DFT results

According to ωB97M-V//ωB97X-D3(BJ), gaseous CuF(dmap)⁻ (anion of: (1-dimethylamino-2-propoxo)fluorocopper) has a multiplicity of the most stable spin state of 1.
According to r2SCAN+rVV10, a Ta atom (bonded to 5 Cl, and to O of the surface) of intact adsorbed TaCl5 on amorphous InGaZnO4 with a surface OH density of 6.9 nm⁻² (0.86 nm⁻² coverage) (remark: one small patch, and a learned potential made the glass; the surface is metastable, as it has a lower form; at best metastable, as a reacted form is lower; a bond of the surface opens) has a length of the shortest tantalum–chlorine bond of 2.29 Å, a longest Ta-Cl bond distance of 2.63 Å, a Ta–O bond length to the surface of 1.82 Å and a height z (z = 0 at the top heavy atom of the adsorbate-free surface) of 1.7 Å.
According to PBEsol, rutile TiO2 with 1 Mg for Ti and 1 O vacancy in 16 formula units (lowest arrangement found, stress-free, space group Cm, the ideal rutile cell's axes a ≤ b, single domain at 0 K and fixed strain) (remark: the same calculation in r2SCAN+rVV10 missed its lab check; the cell is polar, so this may be a frozen ferroelectric's response; undoped rutile TiO2 comes out much too soft) has a mean static relative permittivity of 193, a static dielectric tensor component εaa of 196, an εb(0) of 196 and a static permittivity εc of 187.
At the rev-vdW-DF2 level, AlH2(acac) adsorbed on Al/Ir-terminated IrAl(110) (acac: acetylacetonate) (remark: a bond is so stretched that an adsorbate may be little more than its pieces) shows a ΔZPE_ads of 0.03 eV, a net Bader charge of the adsorbate of 0.91 e, a ΔΦ upon adsorption (1 adsorbate per 1.02 nm²) of -1.84 eV and a maximum harmonic vibrational wavenumber of the adsorbate of 3120 1/cm.
According to optB88-vdW//r2SCAN+rVV10, the reaction CoCp(CO)2 → Co(C5H5)(CO)* + CO* (CoCp(CO)2 = dicarbonyl(cyclopentadienyl)cobalt) at a full inhibitor layer of (dimethylamino)trimethylsilane (bound by SiMe3(NMe2) → SiC5H14N* + ½ H2; 1.9 per nm²), less one molecule per cell, on clean Ru(0001) (A = 1.57 nm² per cell) (remark: not checked against measurements) has a saddle-point energy relative to the isolated reactants of -2.96 eV.
According to PBEsol, randomly distributed Si_Rh substitutional defects in cubic Rh (Fm-3m) (c = 2.9/100 per lattice site) has an RMS atomic displacement from lattice sites of 0.03 Å and a largest principal strain against the perfect crystal at equal volume (in any cell, uncertain by up to 2 points) of 0.2 %.
According to r2SCAN + harmonic transition-state theory, interstitial N diffusion in hexagonal Zr (P6_3/mmc) (along the axis of easiest diffusion, little anisotropy) (remark: this method missed its lab check on diffusivities) has a log10 of the diffusion coefficient in m²/s at 100 °C of -39.1, a log10 of the diffusion coefficient in m²/s at 400 °C of -24.4, a log10 of the diffusion coefficient in m²/s at 800 °C of -17.5, an activation energy for diffusion from the Arrhenius slope at 400 °C of 2.45 eV and a log₁₀[D₀/(m² s⁻¹)] at 400 °C of -6.0.
At the PBEsol level, randomly distributed Si_W substitutional defects in tetragonal tungsten nitride W2N (I4_1/amd) (12.0 defects per 100 lattice sites, i.e. 18% of the W sublattice) (remark: many defects may have changed form on relaxing; not fully relaxed) shows a closest Si···Si contact of 2.26 Å, a minimum interatomic distance r_min for Si-N pairs of 1.74 Å, a minimum interatomic distance r_min for Si-W pairs of 2.37 Å, a closest N···N contact of 2.46 Å, a minimum interatomic distance r_min for N-W pairs of 1.95 Å and a closest W···W contact of 2.53 Å.